First-principles data

Calculations on rhombohedral Co3Cu2AgIn2 [R3m] with BEEF-vdW (remark: doubtful: it includes the strain energy of another functional's geometry) yield a formation energy of 0.3 eV/atom. With r2SCAN meta-GGA, we obtain for tetragonal HfZrPt2Pd4 [P4/mmm] (+1.6% biaxial strain in the (110) plane) a strain normal to the (110) plane of -1.666 %.